Computed values

Q: What does r²SCAN give for Ta5Ru (Cmmm)?
A: The average volume per atom is 17.1 Å³/atom.

Task: estimate the GGA-PBEsol result for WMoSi2C4 (P3m1) (+1% uniaxial strain along [0001]).
Answer: average volume per atom 11.4 Å³/atom

Q: What does GGA-PBEsol give for Cu2Mg2Ca3As4 (P-3m1)?
A: The average volume per atom is 20.8 Å³/atom.

Q: What does r2SCAN+D3(BJ) give for beta-InSe (ε_[11-20] = +1%, uniaxial)?
A: The average volume per atom is 29.8 Å³/atom.

Task: estimate the optPBE-vdW result for ScInSeTe2 (R-3m).
Answer: average volume per atom 30.3 Å³/atom

Q: What does r2SCAN+rVV10 give for CoBaS2O8 (C2/m)?
A: The average volume per atom is 13.5 Å³/atom.

Q: What does r²SCAN give for Ti2HfC3 (P-3m1) (under 10 GPa pressure)?
A: The average volume per atom is 12.5 Å³/atom.

Task: estimate the HSE result for Bi2Pd8PtNi (C2/m) (under 4.5 GPa pressure).
Answer: average volume per atom 15.5 Å³/atom

Q: What does MS1 give for Bi3AuIn2 (Cm)?
A: The average volume per atom is 27.8 Å³/atom.

Task: estimate the r²SCAN result for BiAl4AsSb2 (R3m).
Answer: average volume per atom 28.4 Å³/atom

Task: estimate the r²SCAN result for MnCuZn6 (P4/mmm) (+1% biaxial strain in the (001) plane).
Answer: average volume per atom 13.6 Å³/atom

Q: What does GGA-PBEsol give for Gd5In (P4/mmm)?
A: The average volume per atom is 29.3 Å³/atom.

Q: What does GGA-PBEsol give for ScLuO4 (Cm)?
A: The average volume per atom is 11.2 Å³/atom.

Q: What does HSE give for Rh2TaW3 (Fmm2)?
A: The average volume per atom is 15.9 Å³/atom.

Task: estimate the LDA result for Ga2Cd2S5 (P-3m1).
Answer: average volume per atom 20.5 Å³/atom

Task: estimate the PET-MAD-S 1.6 (machine-learned potential) result for Zn4MgTe5 (I-4m2).
Answer: average volume per atom 29.5 Å³/atom